First-principles data

compound & case & functional & remark & bond dissociation energy at 0 K [eV] \\
\hline
gas-phase dissociation nPrOH → C2H5 + CH2OH & parent molecule: 1-propanol & B2GP-PLYP-D3(BJ)//ωB97X-D3(BJ) & not checked against measurements & 3.52 \\